Simulation summary

Task: estimate the PBE result for a neutral H interstitial in fcc Ir in Fm-3m (27-atom cell).
Answer: D(E) averaged from about 0.4 eV below to about 0.4 eV above EF 0.879 states/eV per atom

Task: estimate the PET-MAD-S 1.6 (machine-learned potential) result for the Ta₂V₃CN₄(110) surface in I4/mmm, #139 (8.4 Å film).
Answer: E_surf 1.03 J m⁻²

Q: What does PBE give for tetragonal germania?
A: The computed bandgap is 1.56 eV.
Experiment gives GeO2 (P42/mnm) a band gap of 4.68 eV (rutile).

Q: What does PBE give for a 2D slab of Hf₂VSe₆?
A: The length of lattice vector a is 3.650 Å, the b lattice parameter is 18.97 Å, the average nearest-neighbor distance is 2.607 Å, the thickness between the outermost atoms is 3.232 Å and the mean Hf–neighbor distance (6 nearest neighbors) is 2.671 Å.

Q: What does PET-OMAD-S (machine-learned potential) give for a neutral nitrogen-site vacancy (V_N) (next to 2 In, 1 Sc and 3 Y) in Y₂Sc₂InN₅ in C2/m, #12 (30-atom cell, from the pure elements)?
A: The formation energy E_f is 2.63 eV.

Task: estimate the PBEsol result for ordered Al₀.₂₅Ga₀.₇₅As₀.₇₅P₀.₂₅ in R3m, #160.
Answer: volume per atom 22.1 Å³/atom

Task: estimate the PBEsol result for the FeNiCu(112̄0) surface in P3m1, #156 (6.2 Å film).
Answer: D(E) averaged from about 0.2 eV below to about 0.2 eV above EF 0.866 states/eV per atom, electron spin polarization in an energy window around EF -56.24 % and maximum local spin moment 2.869 μB

Task: estimate the SevenNet-0 (machine-learned potential) result for a neutral cesium self-interstitial (Csᵢ) in cesium hexaiodostannate double perovskite (36-atom cell, from the pure elements).
Answer: formation energy E_f -2.10 eV

Q: What does vdW-DF-cx give for a neutral sulfur-site vacancy (V_S) in iron(II) sulfide in P4/nmm, #129 (32-atom cell)?
A: The D(E) averaged from about 0.4 eV below to about 0.4 eV above EF is 0.649 states/eV per atom, the electron spin polarization in an energy window around EF is -14.21 %, the total spin moment per cell is 4.593 μB and the maximum local spin moment is 1.539 μB.

Q: What does PBEsol give for silicon-site aluminum (Al_Si) (site 1 of 3) in silica in C2, #5 (1 in 8)?
A: The total spin moment per cell is 1 μB and the maximum local spin moment is 0.169 μB.

Task: estimate the PBE result for ordered Cs₀.₅Li₀.₅Cl in P4/nmm, #129.
Answer: computed bandgap 5.07 eV

Task: estimate the PBE result for a neutral gallium-site vacancy (V_Ga) in ordered In₀.₅Ga₀.₂₅Al₀.₂₅N in P3m1, #156 (32-atom cell, from the pure elements).
Answer: formation energy E_f 6.56 eV

Task: estimate the PBEsol result for the fluorite cadmium fluoride(110) surface (9.7 Å film) (remark: doubtful: it includes the strain energy of another functional's geometry).
Answer: E_surf 0.61 J m⁻²

Task: estimate the PBE result for a neutral fluorine-site vacancy (V_F) (site 2 of 4) in TlBiF₄ in P2₁, #4 (24-atom cell) (remark: doubtful).
Answer: maximum local spin moment 0.413 μB

Q: What does PBE give for HfSnSiGeO₈ in Cmm2, #35?
A: The electron effective mass is 0.31 m₀.

Task: estimate the LDA+SOC result for rock-salt tin(II) telluride.
Answer: computed bandgap 0.20 eV
Experimentally, SnTe (Fm-3m) has a band gap of 0.3 eV (rock-salt, 0 K, direct).